We ran PBEsol on ordered BaZn$_{0.25}$Cd$_{0.75}$OS [Cm] and found that its mixing enthalpy with respect to P63mc BaCdOS and P63mc BaZnOS is 0.687 meV atom⁻¹.
When Sn incorporated on the Al sublattice (Sn$_{\mathrm{Al}}$) (next to 8 Al and 4 Ti) in Al4 Ta1 Ti1 [I$\bar{4}$m2] (site fraction 1/16) is calculated with HSE06 (remark: doubtful: it includes the strain energy of another functional's geometry), the substitutional energy is 1.07 eV.
We ran r2SCAN+rVV10 on a neutral O vacancy (V$_{\mathrm{O}}$) (next to 2 Ru) in Ba3 Li1 O9 Ru2 [P$\bar{3}$m1] (30-site supercell, all Δμ = 0 relative to the elemental phases) and found that its formation enthalpy is 3.20 eV.
When Al substituting for Ga in SrMgPd2Ga [I-4m2] (1 in 5) is calculated with r2SCAN+SOC, the substitutional energy is -0.07 eV.
When Ag2 Au1 S2(101) [I4/mmm] (3.6 Å thick film) is calculated with MACE-MPA-0 (machine-learned potential), the surface energy γ is 0.26 J/m².
When Al2 Ga3 N3 P2 [R3m] is calculated with PET-MAD-S 1.6 (machine-learned potential), the lowest optical-branch frequency at the BZ center (negative for an imaginary mode) is 66.05 cm⁻¹.
When the (010) surface of SrN6 [Fddd] (14.4 Å film) is calculated with HSE06, the calculated minimum vertical band gap is 4.887 eV.
When a neutral Zr vacancy (site 2 of 4) in Hf4Zr4CN7 [Cm] (48-atom cell) is calculated with HSE06, the electronic density of states near the Fermi level (within about 0.4 eV) is 0.215 states/eV per atom.
We ran HISS on C3 Hf2 V2(001) [C2/m] (14.9 Å thick film) (remark: doubtful) and found that its work function is 4.14 eV.
We ran vdW-DF2 on silver thioaluminate (AgAlS$_{2}$) [R$\bar{3}$m] (remark: doubtful: it includes the strain energy of another functional's geometry) and found that its formation energy per atom is -0.88 eV/atom.
When Ag1 O2 Rb1(100) [Cmcm] (4.6 Å thick film) is calculated with LDA, the ionization potential is 3.78 eV.
When Au1 Ba1 Sc1 Te3(001) [P2$_{1}$/m] (9.6 Å thick film) is calculated with r2SCAN, the conduction band minimum below the vacuum level is 3.91 eV.
We ran LDA on ordered LiBa$_{0.5}$Sr$_{0.25}$Ca$_{0.25}$Bi [C2/m] and found that its Voigt–Reuss–Hill shear modulus is 28.55 GPa, its aggregate Young's modulus Y (VRH) is 67.66 GPa, its Γ-point frequency of the computational cell's topmost phonon branch is 381.6 cm⁻¹, its Poisson's ratio (Hill) is 0.185, its longitudinal wave speed c$_{L}$ in a polycrystal is 3.449 km/s and its polycrystalline transverse sound velocity is 2.145 km/s.
When dicalcium cuprate (Ca$_{2}$CuO$_{3}$) [Immm] is calculated with r2SCAN+SOC, the electronic density of states near the Fermi level (within about 0.4 eV) is 0.126 states/eV per atom.
We ran r2SCAN+SOC on Cu2 Ge1 S1 Te2(100) [Imm2] (4.2 Å thick film) (remark: doubtful: it includes the strain energy of another functional's geometry) and found that its surface energy γ is 0.28 J/m².
We ran PET-MAD-S 1.6 (machine-learned potential) on Ag2 Cu1 In4 [C2/m] and found that its atomic volume is 21.1 Å³/atom.
We ran r2SCAN on Pb incorporated on the Sb sublattice (Pb$_{\mathrm{Sb}}$) in Hf6 Ir1 Sb2 [P31m] (site fraction 1/6) and found that its substitutional energy is 1.34 eV.
We ran PET-OMat-S (machine-learned potential) on Pt1 Ta1 [Pmma] and found that its formation energy per atom is -0.65 eV/atom.
We ran r2SCAN+SOC on a (110) slab of lutetium polonide (LuPo) [Fm$\bar{3}$m] (13.0 Å thick film) and found that its electronic density of states near the Fermi level (within about 0.2 eV) is 0.771 states/eV per atom.
When Mg2 Pt1 Sr1 [R3m] is calculated with vdW-DF3-opt1 (remark: doubtful: it includes the strain energy of another functional's geometry), the formation energy per atom is -0.53 eV/atom.
We ran r2SCAN+SOC on a neutral Sr vacancy (V$_{\mathrm{Sr}}$) in Ag2 Au3 Sr1 [P6/mmm] (36-site supercell, all Δμ = 0 relative to the elemental phases) (remark: doubtful: it includes the strain energy of another functional's geometry) and found that its formation enthalpy is 2.59 eV.
When C4 Ni1 Sc3(100) [Immm] (6.8 Å thick film) is calculated with r2SCAN+rVV10, the surface energy γ is 2.50 J/m².
When Ag2 Au8 Cr1(001) [P$\bar{1}$] (22.7 Å thick film) is calculated with r2SCAN (remark: not the ground state), the electronic density of states near the Fermi level (within about 0.2 eV) is 0.296 states/eV per atom, the spin polarisation of the electronic states near the Fermi level is 12.24 % and the largest on-site spin moment is 3.915 μB.
We ran HSE06 on Ga1 Mg1 N1 O1(100) [Pca2$_{1}$] (5.6 Å thick film) and found that its calculated electronic band gap is 2.91 eV.